{"formula": "free-standing (101) slab of tetragonal (P42/nmc) HfO2 with 6 cation layers", "case": "Gd in the cation layer nearest the surface, 2 Gd-for-Hf substitution and 1 missing O per 45 Å² cell, nothing adsorbed, axes of the 3.6 × 3.6 × 5.2 Å cell", "xc": "PBEsol on r2SCAN+rVV10 geometries", "remark": "the same calculation in r2SCAN+rVV10 missed its lab check; the doped film is only metastable; the doped film is only metastable with the dopants in the middle", "segregation energy E_seg relative to the centre of the film (negative if favourable) [eV per Gd]": -0.657}
{"formula": "free-standing (101) slab of tetragonal (P42/nmc) ZrO2 with 6 cation layers", "case": "3.6 × 3.6 × 5.2 Å cell setting, bare surfaces, 2 Zr replaced by Gd in the 2nd cation layer and 1 O removed from the slab per 45 Å² cell", "xc": "PBEsol on r2SCAN+rVV10 geometries", "remark": "the same calculation in r2SCAN+rVV10 missed its lab check; the doped film is only metastable with the dopants in the middle", "segregation energy E_seg relative to the centre of the film (negative if favourable) [eV per Gd]": -0.398}
{"formula": "substrate-free Hf0.5Zr0.5O2 film with a thickness of 6 cation layers, cut parallel to the (100) plane of the polar Pca21 crystal", "case": "polar axis c, Hf and Zr in alternate planes, 1×2 cell, bare, doped with 2 Gd for Hf and 1 O vacancy per 51 Å² cell, dopants in the outermost cation layer at the face with the lower vacuum level before doping", "xc": "LDA on r2SCAN+rVV10 geometries", "remark": "the same calculation in r2SCAN+rVV10 missed its lab check; the doped film is only metastable; the doped film is only metastable with the dopants in the middle", "segregation energy E_seg relative to the centre of the film (negative if favourable) [eV per Gd]": -0.610}